Simulation summary

According to PBE, hexagonal tungsten dinitride [P-6m2] (+2% uniaxial strain along [1-100], other dimensions held) has a lowest Γ-point phonon frequency excluding acoustic modes (imaginary reported as negative) of 537.3 cm-1, an average high-frequency dielectric constant of 14.07 and a mean long-wavelength refractive index of 3.752. At the PBEsol level, rhombohedral Ga1 In1 O3 [R3c] (-1.5% biaxial strain in the (0001) plane) shows a lowest Γ-point phonon frequency excluding acoustic modes (imaginary reported as negative) of 136.3 cm-1, an average high-frequency dielectric constant of 4.668 and a mean long-wavelength refractive index of 2.160. According to PBEsol, trigonal Al1 As2 Ga1 [P3m1] has a lowest Γ-point phonon frequency excluding acoustic modes (imaginary reported as negative) of 61.40 cm-1. According to PET-MAD-S 1.6 (machine-learned potential), orthorhombic Be1 In1 N1 [Cmce] has a lowest Γ-point phonon frequency excluding acoustic modes (imaginary reported as negative) of 44.11 cm-1. At the LDA level, cubic strontium hafnium oxide (remark: doubtful) shows a lowest Γ-point phonon frequency excluding acoustic modes (imaginary reported as negative) of -48.99 cm-1. At the PET-MAD-S 1.6 (machine-learned potential) level, Ti4AlN3 [P63/mmc] (+2% biaxial strain in the (0001) plane, other dimensions held) shows a lowest Γ-point phonon frequency excluding acoustic modes (imaginary reported as negative) of 68.18 cm-1. At the PBEsol level, vacancy-ordered double perovskite Cs2SnCl6 [Fm-3m] (-1% biaxial strain in the (001) plane) shows a lowest Γ-point phonon frequency excluding acoustic modes (imaginary reported as negative) of 50.99 cm-1. According to PBEsol, layered LiCrO2 [R-3m] (remark: not the ground state) has a lowest Γ-point phonon frequency excluding acoustic modes (imaginary reported as negative) of 229.8 cm-1. At the r²SCAN level, monoclinic Ag1 In1 [C2/m] shows a lowest Γ-point phonon frequency excluding acoustic modes (imaginary reported as negative) of 54.94 cm-1. At the SevenNet-l3i5+D3(BJ) (machine-learned potential) level, HfSnS4 [P2/m] (+1.5% biaxial strain in the (100) plane) shows a lowest Γ-point phonon frequency excluding acoustic modes (imaginary reported as negative) of 65.55 cm-1. At the PET-OMat-S (machine-learned potential) level, hexagonal Dy1 Y1 [P-6m2] shows a lowest Γ-point phonon frequency excluding acoustic modes (imaginary reported as negative) of 70.81 cm-1. According to PET-OMAD-S (machine-learned potential), ScAl2N3 [P3m1] has a lowest Γ-point phonon frequency excluding acoustic modes (imaginary reported as negative) of 129.2 cm-1. At the PET-MAD-S 1.6 (machine-learned potential) level, trigonal Ga2 N1 P1 [P3m1] (+1.2% uniaxial strain along [0001]) shows a lowest Γ-point phonon frequency excluding acoustic modes (imaginary reported as negative) of 103.7 cm-1. According to PBE, trigonal Cs2 I9 Pb3 Tl1 [P-3m1] has a lowest Γ-point phonon frequency excluding acoustic modes (imaginary reported as negative) of -32.66 cm-1. At the LDA level, orthorhombic Ag1 Li2 Sb1 [Cmcm] shows a lowest Γ-point phonon frequency excluding acoustic modes (imaginary reported as negative) of 27.83 cm-1. According to PBE+D3(BJ), trigonal P2 Pb1 Sn1 [P3m1] has a lowest Γ-point phonon frequency excluding acoustic modes (imaginary reported as negative) of 33.23 cm-1. At the PET-MAD-S 1.6+D3(BJ) (machine-learned potential) level, monoclinic P4 S5 Se1 [Cm] (at 2 GPa) shows a lowest Γ-point phonon frequency excluding acoustic modes (imaginary reported as negative) of 51.22 cm-1. At the MACE-MPA-0 (machine-learned potential) level, trigonal Ge3 Pb4 Sn5 [P3m1] shows a lowest Γ-point phonon frequency excluding acoustic modes (imaginary reported as negative) of 14.71 cm-1. At the PBE level, tetragonal Cd1 Li1 O4 P1 [I-4] (+0.8% biaxial strain in the (110) plane) shows a lowest Γ-point phonon frequency excluding acoustic modes (imaginary reported as negative) of 131.6 cm-1, an average high-frequency dielectric constant of 2.771 and a mean long-wavelength refractive index of 1.665. At the Stillinger-Weber (force field) level, a two-dimensional crystal of tungsten disulphide (+0.75% biaxial strain in its plane) shows a lowest Γ-point phonon frequency excluding acoustic modes (imaginary reported as negative) of 276.5 cm-1. According to LDA+U, tetragonal Mg1 O6 W1 Zn2 [I4/m] has a lowest Γ-point phonon frequency excluding acoustic modes (imaginary reported as negative) of -282.8 cm-1. At the PET-OMAD-S (machine-learned potential) level, trigonal Al3 Ga2 N6 Sc1 [P3m1] shows a lowest Γ-point phonon frequency excluding acoustic modes (imaginary reported as negative) of 70.10 cm-1. According to PBEsol, tetragonal Br1 Cl1 Cs2 [P4/mmm] (-1.5% biaxial strain in the (001) plane) has a lowest Γ-point phonon frequency excluding acoustic modes (imaginary reported as negative) of 36.96 cm-1, an average high-frequency dielectric constant of 3.132, a mean long-wavelength refractive index of 1.770 and a birefringence Δn (ne − no) of 0.007. According to PBE, a two-dimensional crystal of molybdenum(IV) telluride (-1% biaxial strain in its plane) has a lowest Γ-point phonon frequency excluding acoustic modes (imaginary reported as negative) of 114.7 cm-1.